DFT results

Calculations on XeF2 adsorbed on the Ir(111)(2×2)-O surface with O in fcc hollows at 1/4 ML (coverage 0.98 per nm², intact) with r2SCAN+rVV10 (remark: at best metastable, as a reacted form is lower in r2SCAN+rVV10) yield a shortest bond from adsorbate Xe to surface Ir of 3.36 Å and a largest Δd(Xe-F) on adsorption of 0.012 Å.